Formula; Space group; System; expt.; Functional; Remark; Result
NbAu4; I4/m; -2.4% uniaxial strain along [001], other dimensions held; -; GGA-PBEsol; -; "density of states within about 0.2 eV of the Fermi energy 0.948 states/eV per atom; energy difference ΔE with respect to the unstrained lattice 6.834 meV/atom; axial stress under uniaxial loading (tensile positive) -5.519 GPa"
MnIr2Ga; P4/mmm, no. 123; -; -; GGA-PBEsol; -; "density of states within about 0.2 eV of the Fermi energy 0.449 states/eV per atom; spin polarization near E_F 96.27 %; maximum atom-resolved spin moment 3.417 μB"
LaTi2Ga2; I4/mmm, no. 139; constrained to the LaSc2Ga2 lattice; -; MS-PBEl; -; "density of states within about 0.2 eV of the Fermi energy 0.905 states/eV per atom; spin polarization near E_F 14.53 %; maximum atom-resolved spin moment 0.933 μB"
Mo2Cr3Fe; R-3m, no. 166; under 4 GPa pressure; -; GGA-PBEsol; -; density of states within about 0.2 eV of the Fermi energy 1.434 states/eV per atom
YMn2Ga2C; P4/mmm, no. 123; -1% [100] uniaxial strain; -; GGA-PBEsol; -; "density of states within about 0.2 eV of the Fermi energy 0.545 states/eV per atom; spin polarization near E_F -18.79 %; maximum atom-resolved spin moment 0.941 μB; energy difference ΔE with respect to the unstrained lattice 1.420 meV/atom; axial stress under uniaxial loading (tensile positive) -3.325 GPa"
P2SSe2; R-3m, no. 166; constrained to the As2SSe2 lattice; -; optB86b-vdW; -; density of states within about 0.2 eV of the Fermi energy 0.091 states/eV per atom
Ag3Al; P63/mmc, no. 194; -; -; GGA-PBEsol; -; density of states within about 0.2 eV of the Fermi energy 0.293 states/eV per atom
D022 VPt3; I4/mmm, no. 139; (100)-plane biaxial strain: +2%; unstrained VPt3 (phase not stated): ordered moment 1 μB (for V, 1.7 K, atomically ordered); GGA-PBEsol; -; "density of states within about 0.2 eV of the Fermi energy 0.920 states/eV per atom; Fermi-surface average of v_F 3.163 10⁵ m/s; spin polarization near E_F 26.83 %; maximum atom-resolved spin moment 0.574 μB; energy difference ΔE with respect to the unstrained lattice 11.20 meV/atom; average in-plane normal stress (+ tensile, − compressive) 6.140 GPa"
MnRhPtZn; F-43m; -; -; rSCAN; -; "density of states within about 0.2 eV of the Fermi energy 0.357 states/eV per atom; Fermi-surface average of v_F 5.451 10⁵ m/s; spin polarization near E_F 12.69 %; maximum atom-resolved spin moment 3.915 μB"
full-Heusler MnFe2Si; -; (110)-plane biaxial strain: +0.8%; -; GGA-PBEsol; -; "density of states within about 0.2 eV of the Fermi energy 0.996 states/eV per atom; Fermi-surface average of v_F 1.333 10⁵ m/s; spin polarization near E_F 98.01 %; maximum atom-resolved spin moment 2.429 μB; energy difference ΔE with respect to the unstrained lattice 2.005 meV/atom; average in-plane normal stress (+ tensile, − compressive) 3.785 GPa"
NiAu2Zn; Fm-3m; -; -; mBEEF; -; "density of states within about 0.2 eV of the Fermi energy 0.450 states/eV per atom; Fermi-surface average of v_F 7.761 10⁵ m/s"
Sc2TaZn6; P6/mmm, no. 191; -; -; GGA-PBEsol; -; "density of states within about 0.2 eV of the Fermi energy 0.556 states/eV per atom; polycrystalline shear modulus in the Voigt-Reuss-Hill approximation 69.58 GPa; aggregate Young's modulus Y (VRH) 172.4 GPa; elastic stiffness constant C11 225.0 GPa; elastic stiffness constant C12 56.29 GPa; elastic stiffness constant C13 71.50 GPa"
ZrTiTe4; P2/m; -1.2% biaxial strain in the (100) plane; -; r²SCAN+D3(BJ); doubtful; density of states within about 0.2 eV of the Fermi energy 0.303 states/eV per atom
Ti3MoCN; Imm2, no. 44; -; -; r2SCAN meta-GGA; -; "density of states within about 0.2 eV of the Fermi energy 0.452 states/eV per atom; unscreened plasma energy averaged over polarisation directions 3.312 eV; direction-averaged resistivity scaling figure of merit (ρ_0λ) 16.44 10⁻¹⁶ Ω m²"
Rh3Sn; P63/mmc, no. 194; constrained to the Ni3Sn lattice; -; HSEsol; doubtful; density of states within about 0.2 eV of the Fermi energy 0.439 states/eV per atom
ZrCuAg2; I4/mmm; -; -; HSE06 hybrid DFT; -; "density of states within about 0.2 eV of the Fermi energy 0.440 states/eV per atom; Fermi-surface average of v_F 4.959 10⁵ m/s"